First-principles data

r2SCAN+SOC predicts that TeSeO in P2$_1$/m, #11 has a undoped Seebeck coefficient with scattering by density of states (900 K) of -704 μV/K.